Calculated properties

## Pd6SnTe2 (P-62m), iodine on the tellurium site (ITe), 1 in every 6 substituted
DFT (r2SCAN) results
D(E) averaged from about 0.4 eV below to about 0.4 eV above EF: 0.417 states/eV per atom

## Ca3Mg3In8 (C2/m), neutral calcium interstitial (Ca_i), simulation box of 28 atoms
DFT (r2SCAN) results
D(E) averaged from about 0.4 eV below to about 0.4 eV above EF: 0.361 states/eV per atom